When an ordered monolayer of the alkyne C20H38 (R-C≡CH → RCC* + ½ H2, R = octadecyl) on bare Cu(111) substrate (5.21 molecules per square nanometre, with 2 in the computational cell) is calculated with r²SCAN+rVV10 on rev-vdW-DF2 geometries (remark: this kind of calculation missed its lab check; such changes were mostly too negative), the change in work function after coating (Δφ) is -2.01 eV.